DFT results

N-for-C substitution in the near-interface region of SiO₂ on polar-oriented 4H-SiC, in 4H-SiC, 3.9 Å from Si-face SiO₂/4H-SiC(0001) interface 1, site coordinated by 4 Si by TASK (remark: one site in one model; a metastable level in HSE06; a charge may be bound only by the small cell; the same calculation in HSE06 missed its lab check) => transition level above valence band of 4H-SiC (0/-1) 2.61 eV